Calculated properties

[r2SCAN] ordered In₀.₆Al₀.₂Ga₀.₂P (space group Cm) (remark: doubtful: it includes the strain energy of another functional's geometry): ΔE_mix vs. Imm2 In₃Al₂P₅ and Imm2 In₃Ga₂P₅ = 0.531 meV atom⁻¹
[PW91] normal spinel Mg2SnO4 (space group Fd-3m): volume = 11.6 Å³ per atom